Calculated properties

Formula, Space group, System, Method, Remark, Result
WTi4C5, R-3m, +2.4% uniaxial strain along [0001], GFN1-xTB (tight binding), -, elastic strain energy 5.687 meV/atom; uniaxial stress σ (positive in tension) 7.748 GPa
BaPbTi2O6, Pmm2, +2% uniaxial strain along [001], PBEsol, doubtful, hole effective mass (harmonic mean over directions) 0.886 m_e
ordered ZnSe0.5Te0.5, R3m, -1% biaxial strain in the (0001) plane, PET-MAD-S 1.6 (machine-learned potential), -, lowest optical phonon frequency at Γ (imaginary shown as negative) 52.17 cm-1
B2 YZn, -, +2% biaxial strain in the (111) plane, LDA, without LO-TO splitting, highest Γ-point phonon frequency 159 cm-1
ordered Ga1.5In0.5O3, R3, -, revPBE, -, atomic volume 11.2 Å^3/atom
ZrSiC2, P3m1, -, PBE, -, formation energy per atom -0.09 eV atom⁻¹
Sn4SiGe5, Imm2, -, rSCAN, -, "near-Fermi-level density of states (DOS, window half-width ≈ 0.2 eV) 0.052 states/eV per atom"
HfPtS2Se2, P2/m, -, PBE+D3(BJ), doubtful: the gap is so narrow that the bands may be inverted, hole effective mass (harmonic mean over directions) 0.273 m_e
Ir3Ag2Cu, P3m1, -, r2SCAN, doubtful: it includes the strain energy of another functional's geometry, formation energy per atom 0.22 eV atom⁻¹
zincblende cadmium(II) oxide, -, -1.5% biaxial strain in the (001) plane, PET-OMat-S (machine-learned potential), -, lowest optical phonon frequency at Γ (imaginary shown as negative) 313.2 cm-1
YAg2P2, I4/mmm, -, SevenNet-l3i5 (machine-learned potential), -, atomic volume 19.0 Å^3/atom
ordered W0.5Mo0.5Se2, P21/m, +2.4% uniaxial strain along [100], PBE+D3(BJ), -, a-axis length 6.051 Å; lattice parameter b 3.266 Å; unit cell dimension c 12.49 Å; density 8.046 g/cm3; average distance from each atom to its closest neighbor 2.542 Å; min. Mo–1NN distance 2.506 Å